Simulation summary

- BaCaMg2Sn2 (P-3m1): DFT-r2SCAN spectral reflectance R(λ) at 450 nm 49 %, spectral reflectance R(λ) at 550 nm 50 %, spectral reflectance R(λ) at 633 nm 50 %, spectral reflectance R(λ) at 650 nm 50 %
- Bi4 Mg1 Ni2 (Cmcm): r²SCAN+rVV10 spectral reflectance R(λ) at 450 nm 52 %, spectral reflectance R(λ) at 550 nm 54 %, spectral reflectance R(λ) at 633 nm 52 %, spectral reflectance R(λ) at 650 nm 52 %
- Al1 Mg2 Pd8 (C2/m): DFT-r2SCAN spectral reflectance R(λ) at 450 nm 55 %, spectral reflectance R(λ) at 550 nm 59 %, spectral reflectance R(λ) at 633 nm 62 %, spectral reflectance R(λ) at 650 nm 62 %
- Pd7InS2 (I4/mmm): DFT-r2SCAN spectral reflectance R(λ) at 450 nm 51 %, spectral reflectance R(λ) at 550 nm 54 %, spectral reflectance R(λ) at 633 nm 57 %, spectral reflectance R(λ) at 650 nm 58 %
- Ni7As (Fm-3m): DFT-r2SCAN spectral reflectance R(λ) at 450 nm 63 %, spectral reflectance R(λ) at 550 nm 64 %, spectral reflectance R(λ) at 633 nm 65 %, spectral reflectance R(λ) at 650 nm 65 %
- Ca1 In1 Y1 (P63/mmc): DFT-r2SCAN spectral reflectance R(λ) at 450 nm 45 %, spectral reflectance R(λ) at 550 nm 50 %, spectral reflectance R(λ) at 633 nm 62 %, spectral reflectance R(λ) at 650 nm 61 %
- Ni1 Pt5 (P4/mmm): DFT-r2SCAN spectral reflectance R(λ) at 450 nm 68 %, spectral reflectance R(λ) at 550 nm 72 %, spectral reflectance R(λ) at 633 nm 75 %, spectral reflectance R(λ) at 650 nm 75 %
- Al4 Au3 Zr2 (Cmce): DFT-r2SCAN spectral reflectance R(λ) at 450 nm 48 %, spectral reflectance R(λ) at 550 nm 49 %, spectral reflectance R(λ) at 633 nm 49 %, spectral reflectance R(λ) at 650 nm 50 %
- Al2 Pt8 Zr1 (Immm): DFT-r2SCAN spectral reflectance R(λ) at 450 nm 55 %, spectral reflectance R(λ) at 550 nm 57 %, spectral reflectance R(λ) at 633 nm 59 %, spectral reflectance R(λ) at 650 nm 59 %
- As2 Ca1 Cr2 (I4/mmm): DFT-r2SCAN spectral reflectance R(λ) at 450 nm 37 %, spectral reflectance R(λ) at 550 nm 33 %, spectral reflectance R(λ) at 633 nm 35 %, spectral reflectance R(λ) at 650 nm 36 %
- Al6 Pt1 Y2 (P-3m1): DFT-r2SCAN spectral reflectance R(λ) at 450 nm 54 %, spectral reflectance R(λ) at 550 nm 58 %, spectral reflectance R(λ) at 633 nm 58 %, spectral reflectance R(λ) at 650 nm 57 %
- Ag2 Mg1 Sr1 (P63/mmc): DFT-r2SCAN spectral reflectance R(λ) at 450 nm 73 %, spectral reflectance R(λ) at 550 nm 71 %, spectral reflectance R(λ) at 633 nm 74 %, spectral reflectance R(λ) at 650 nm 74 %
- Au3 Ba3 Pd1 (Imm2): DFT-r2SCAN spectral reflectance R(λ) at 450 nm 36 %, spectral reflectance R(λ) at 550 nm 42 %, spectral reflectance R(λ) at 633 nm 42 %, spectral reflectance R(λ) at 650 nm 42 %
- TaZnAl4 (Pmmm): DFT-r2SCAN spectral reflectance R(λ) at 450 nm 65 %, spectral reflectance R(λ) at 550 nm 65 %, spectral reflectance R(λ) at 633 nm 60 %, spectral reflectance R(λ) at 650 nm 60 %
- Ba1 Cu1 Sb2 (Cmcm): r²SCAN+rVV10 spectral reflectance R(λ) at 450 nm 43 %, spectral reflectance R(λ) at 550 nm 41 %, spectral reflectance R(λ) at 633 nm 44 %, spectral reflectance R(λ) at 650 nm 45 %
- beta-USi2 (P6/mmm): DFT-r2SCAN spectral reflectance R(λ) at 450 nm 49 %, spectral reflectance R(λ) at 550 nm 54 %, spectral reflectance R(λ) at 633 nm 57 %, spectral reflectance R(λ) at 650 nm 58 %
- Ag6 Ca1 Ga4 (P-6m2): DFT-r2SCAN spectral reflectance R(λ) at 450 nm 61 %, spectral reflectance R(λ) at 550 nm 73 %, spectral reflectance R(λ) at 633 nm 76 %, spectral reflectance R(λ) at 650 nm 76 %
- Cu3Au-type TiPt3: DFT-r2SCAN spectral reflectance R(λ) at 450 nm 69 %, spectral reflectance R(λ) at 550 nm 60 %, spectral reflectance R(λ) at 633 nm 62 %, spectral reflectance R(λ) at 650 nm 62 %
- Ca2CuAu3Sn4 (P-4m2): DFT-r2SCAN spectral reflectance R(λ) at 450 nm 49 %, spectral reflectance R(λ) at 550 nm 46 %, spectral reflectance R(λ) at 633 nm 45 %, spectral reflectance R(λ) at 650 nm 46 %
- Cu1 Hf2 Ti1 (P4/mmm): DFT-r2SCAN spectral reflectance R(λ) at 450 nm 51 %, spectral reflectance R(λ) at 550 nm 63 %, spectral reflectance R(λ) at 633 nm 66 %, spectral reflectance R(λ) at 650 nm 66 %
- Ca1 Si4 Y1 (I-4m2): DFT-r2SCAN spectral reflectance R(λ) at 450 nm 49 %, spectral reflectance R(λ) at 550 nm 54 %, spectral reflectance R(λ) at 633 nm 57 %, spectral reflectance R(λ) at 650 nm 58 %
- Al1 Ga2 Nb1 (I-4m2): DFT-r2SCAN spectral reflectance R(λ) at 450 nm 55 %, spectral reflectance R(λ) at 550 nm 51 %, spectral reflectance R(λ) at 633 nm 53 %, spectral reflectance R(λ) at 650 nm 54 %
- Ir1 La2 Pt3 Sb4 (P-4m2): DFT-r2SCAN spectral reflectance R(λ) at 450 nm 45 %, spectral reflectance R(λ) at 550 nm 48 %, spectral reflectance R(λ) at 633 nm 49 %, spectral reflectance R(λ) at 650 nm 51 %
- CaRu4B4 (P42/nmc): DFT-r2SCAN spectral reflectance R(λ) at 450 nm 52 %, spectral reflectance R(λ) at 550 nm 53 %, spectral reflectance R(λ) at 633 nm 59 %, spectral reflectance R(λ) at 650 nm 59 %
- As1 Ga1 Sc4 Se2 (P2/m): DFT-r2SCAN spectral reflectance R(λ) at 450 nm 35 %, spectral reflectance R(λ) at 550 nm 38 %, spectral reflectance R(λ) at 633 nm 41 %, spectral reflectance R(λ) at 650 nm 41 %
- Cu5 La5 Ni2 (C2/m): DFT-r2SCAN spectral reflectance R(λ) at 450 nm 52 %, spectral reflectance R(λ) at 550 nm 56 %, spectral reflectance R(λ) at 633 nm 58 %, spectral reflectance R(λ) at 650 nm 59 %
- Hf1 Pd7 Sb2 (I4/mmm): DFT-r2SCAN spectral reflectance R(λ) at 450 nm 59 %, spectral reflectance R(λ) at 550 nm 60 %, spectral reflectance R(λ) at 633 nm 59 %, spectral reflectance R(λ) at 650 nm 58 %
- Ni5 Sc6 (Immm): DFT-r2SCAN spectral reflectance R(λ) at 450 nm 38 %, spectral reflectance R(λ) at 550 nm 38 %, spectral reflectance R(λ) at 633 nm 42 %, spectral reflectance R(λ) at 650 nm 44 %
- Hf2 Rh4 Sc1 Zn1 (R-3m): DFT-r2SCAN spectral reflectance R(λ) at 450 nm 37 %, spectral reflectance R(λ) at 550 nm 39 %, spectral reflectance R(λ) at 633 nm 41 %, spectral reflectance R(λ) at 650 nm 43 %
- Pt9ZnSb2 (P4/mmm): DFT-r2SCAN spectral reflectance R(λ) at 450 nm 61 %, spectral reflectance R(λ) at 550 nm 63 %, spectral reflectance R(λ) at 633 nm 59 %, spectral reflectance R(λ) at 650 nm 59 %
- Cu5 Ni4 (I4/mmm): DFT-r2SCAN spectral reflectance R(λ) at 450 nm 58 %, spectral reflectance R(λ) at 550 nm 60 %, spectral reflectance R(λ) at 633 nm 64 %, spectral reflectance R(λ) at 650 nm 66 %
- VFeRuSi (F-43m): DFT-r2SCAN spectral reflectance R(λ) at 450 nm 57 %, spectral reflectance R(λ) at 550 nm 54 %, spectral reflectance R(λ) at 633 nm 55 %, spectral reflectance R(λ) at 650 nm 55 %